DFT results

r²SCAN run on strontium zinc fluoride (SrZn2F7) (Cmmm) finished: Sr-4d N(E_F) per eV per Sr atom = 0.005, Zn-3d N(E_F) per eV per Zn atom = 0.40, F-2p N(E_F) per eV per F atom = 0.41
r²SCAN+rVV10 run on silver magnesium indium selenide (Ag2MgInSe4) (I-4) finished: Ag-4d N(E_F) per eV per Ag atom = 0.70, In-5s N(E_F) per eV per In atom = 0.010, In-5p N(E_F) per eV per In atom = 0.057, Se-4p N(E_F) per eV per Se atom = 1.15
r²SCAN+rVV10 run on cesium palladium chloride (CsPd2Cl8) (P2/m) finished: Pd-4d N(E_F) per eV per Pd atom = 0.18, Cl-3p N(E_F) per eV per Cl atom = 0.090
r²SCAN run on ZrCoIrIn intermetallic (F-43m) finished: Zr-4d N(E_F) per eV per Zr atom = 0.36, Co-3d N(E_F) per eV per Co atom = 0.25, Ir-5d N(E_F) per eV per Ir atom = 0.27, In-5s N(E_F) per eV per In atom = 0.022, In-5p N(E_F) per eV per In atom = 0.21
r²SCAN run on ScRh4CuIn2 (P4/mmm) finished: Sc-3d N(E_F) per eV per Sc atom = 0.18, Rh-4d N(E_F) per eV per Rh atom = 0.57, Cu-3d N(E_F) per eV per Cu atom = 0.25, In-5s N(E_F) per eV per In atom = 0.025, In-5p N(E_F) per eV per In atom = 0.16
r²SCAN run on RhPd8Pt2 intermetallic (C2/m) finished: Rh-4d N(E_F) per eV per Rh atom = 1.39, Pd-4d N(E_F) per eV per Pd atom = 0.99, Pt-5d N(E_F) per eV per Pt atom = 1.23
r²SCAN+rVV10 run on lutetium molybdenum antimonide (Lu6MoSb2) (P-62m) finished: Lu-5d N(E_F) per eV per Lu atom = 0.30, Lu-4f N(E_F) per eV per Lu atom = 0.001, Mo-4d N(E_F) per eV per Mo atom = 0.10, Sb-5s N(E_F) per eV per Sb atom = 0.006, Sb-5p N(E_F) per eV per Sb atom = 0.055
r²SCAN run on BaAu11Sn (C2/m) finished: Ba-5d N(E_F) per eV per Ba atom = 0.33, Au-5d N(E_F) per eV per Au atom = 0.066, Sn-5s N(E_F) per eV per Sn atom = 0.078, Sn-5p N(E_F) per eV per Sn atom = 0.40